Computed values

According to transition-state theory on r2SCAN-D4//ωB97M-V, the gas-phase reaction HfCl3(OiPr) → HfHCl3 + Me2CO (remark: not checked against measurements; the saddle lies below the separated products) has a common logarithm of the unimolecular rate coefficient in the high-pressure limit (s⁻¹), 400 °C of -1.6.